First-principles data

[DFT (LDA)] Nb2WSi2 [P4/mbm]: near-Fermi-level density of states (DOS, window half-width ≈ 0.2 eV) = 0.578 states/eV per atom
[r2SCAN+SOC] PtB [I4_1/amd]: near-Fermi-level density of states (DOS, window half-width ≈ 0.2 eV) = 0.462 states/eV per atom
[DFT (LDA)] Ni2MgSb [Fm-3m]: near-Fermi-level density of states (DOS, window half-width ≈ 0.2 eV) = 0.406 states/eV per atom, average Fermi velocity = 6.398 10⁵ m/s
[DFT (r2SCAN)] AuGeTe4 [C2/m], +2.4% biaxial strain in the (010) plane: near-Fermi-level density of states (DOS, window half-width ≈ 0.2 eV) = 0.460 states/eV per atom, mean in-plane stress σ∥ (positive = tensile) = 0.750 GPa
[SG4] L12 Pt3Hf, (001) biaxial strain, ε∥ = -2.25%, ε⊥ = 0: near-Fermi-level density of states (DOS, window half-width ≈ 0.2 eV) = 0.060 states/eV per atom, ΔE vs. the undeformed cell = 32.11 meV atom⁻¹, mean in-plane stress σ∥ (positive = tensile) = -15.32 GPa
[PBEsol+D3(BJ)] Zn3Ca2 [P-3m1]: near-Fermi-level density of states (DOS, window half-width ≈ 0.2 eV) = 0.625 states/eV per atom
[DFT (PBEsol)] PtRhMoTa [Pmmm]: near-Fermi-level density of states (DOS, window half-width ≈ 0.2 eV) = 0.528 states/eV per atom, average Fermi velocity = 5.935 10⁵ m/s, Hill shear modulus = 148.9 GPa, Hill-averaged Young's modulus = 380.4 GPa, isotropic Poisson ratio (VRH) = 0.278, polycrystalline longitudinal sound velocity = 5.525 km/s
[DFT (r2SCAN)] CGe2Si5 [Pmm2]: near-Fermi-level density of states (DOS, window half-width ≈ 0.2 eV) = 0.034 states/eV per atom
[vdW-DF-cx] PdCrHf2 [Fm-3m]: near-Fermi-level density of states (DOS, window half-width ≈ 0.2 eV) = 0.724 states/eV per atom, average Fermi velocity = 2.589 10⁵ m/s
[AM05] SnY4N2S [P-6m2]: near-Fermi-level density of states (DOS, window half-width ≈ 0.2 eV) = 0.307 states/eV per atom
[hybrid DFT (HSE06)] Au2In2Sb [P-3m1] (remark: doubtful): near-Fermi-level density of states (DOS, window half-width ≈ 0.2 eV) = 0.360 states/eV per atom
[rVV10] SnTiSe4 [C2/m]: near-Fermi-level density of states (DOS, window half-width ≈ 0.2 eV) = 0.398 states/eV per atom, Hill shear modulus = 15.28 GPa, Hill-averaged Young's modulus = 40.33 GPa, isotropic Poisson ratio (VRH) = 0.320